Computed values

1. La$_{2}$SeS in P4/mmm, Te replacing S, on 1 of 8 sublattice sites: r2SCAN near-Fermi-level density of states (DOS, window half-width ≈ 0.4 eV) 0.573 states/eV per atom